Calculated properties

crystal, symmetry, case, method, remark, A_iso(⁵⁵Mn) [MHz], dipolar part T of the ⁵⁵Mn hyperfine interaction (A∥ = a_iso + 2T) [MHz]
wurtzite GaN, P63mc, "Mn on Ga's site, charge +1, spin 3/2, about Cs symmetry, nucleus: Mn with 4 N at 1.87 to 1.91 Å, part of the defect and with the most spin", r2SCAN on HSE06 geometries, "transition-metal guests' couplings missed their lab check; the orbital term is left out, and may be large", -67.2, -26.1
alpha-Ge, -, "point defect Mn_Ge, at the measured lattice, charge -2, spin 5/2, about Td symmetry, nucleus: Mn with 4 Ge at 2.45 to 2.46 Å, part of the defect and with the most spin", PBEsol on HSE06 geometries, "transition-metal guests' couplings missed their lab check; the orbital term is left out, and may be large", -29.8, 0.00